Simulation summary

crystal  system  method  remark  pristine-wall migration barrier for the same area of wall [eV]
Mg in place of Zr at the 180° domain wall on (010) in polar orthorhombic (Pca21) ZrO2  with the tetragonal pattern reversed and the polar layers in register, which is locally Pbca, charge -2, defect at (0, 0, 0) of the non-polar parent's cell, one defect per 54 Å² of wall, wall moving with oxygen crossing the cation plane  r2SCAN on r2SCAN+rVV10 geometries  not checked against measurements  0.688
N-for-O substitution at the (100)-plane 180° ferroelectric domain wall in o-phase (Pca2_1) Hf0.5Zr0.5O2  with the tetragonal pattern reversed and the polar layers in register, cations ordered in planes that alternate along c, charge -1, defect at (0.25, 0.25, 0.25) of the non-polar parent's cell, 4-fold O site, one defect per 51 Å² of wall, wall moving with oxygen crossing the cation plane  HSE06 on r2SCAN+rVV10 geometries  not checked against measurements  0.106
V_O at the 180° (010) DW in polar o-phase HfO2 (Pca2_1)  Pbca-like wall, tetragonal mode reversed, polar layers in registry, charge state +2, defect at (0.25, 0.25, 0.25) in the nonpolar parent cell, 4-fold coordinated O site, one defect per 53 Å² of wall, wall motion with O passing through the cation plane  HSE06 on r2SCAN+rVV10 geometries  not checked against measurements  0.930
La-for-Hf substitution at the (010)-plane 180° ferroelectric domain wall in o-phase (Pca2_1) Hf0.5Zr0.5O2  with the tetragonal pattern kept and the polar layers in register, cations ordered in planes that alternate along c, at +1% biaxial strain across the polar axis, charge -1, defect at (0, 0, 0) of the non-polar parent's cell, one defect per 53 Å² of wall, wall moving with oxygen staying in its cation tetrahedron  r2SCAN on r2SCAN+rVV10 geometries  not checked against measurements  0.203
vacancy of O at the 180° domain wall on (11-20) in R3c LiNbO3  Y-type domain wall, defect charge +2, position (0.25, 0.625, 0.875) referred to the paraelectric parent's rhombohedral cell, one defect per 82 Å² in the wall plane  LDA on r2SCAN+rVV10 geometries  not checked against measurements  0.141
polar orthorhombic Pca2₁ HfO2 with a proton bound to O at the 180° domain wall on (010)  with the tetragonal pattern reversed and the polar layers in register, which is locally Pbca, charge +1, defect at (0.25, 0.25, 0.25) of the non-polar parent's cell, 4-fold O site, one defect per 53 Å² of wall, wall moving with oxygen staying in its cation tetrahedron  r2SCAN+rVV10  not checked against measurements  2.124
N vacancy at the 180° domain wall on (21-30) in wurtzite AlN  IDB*, kink density 1 per 2.5 cells, wall displacement via kink migration, charge +3, wall coverage one defect per 123 Å²  r2SCAN on r2SCAN+rVV10 geometries  not checked against measurements  1.519
Sr in place of Hf at the 180° domain wall on (010) in polar orthorhombic (Pca21) HfO2  with the tetragonal pattern reversed and the polar layers in register, which is locally Pbca, charge -2, defect at (0, 0, 0) of the non-polar parent's cell, one defect per 53 Å² of wall, wall moving with oxygen crossing the cation plane  LDA on r2SCAN+rVV10 geometries  not checked against measurements  0.840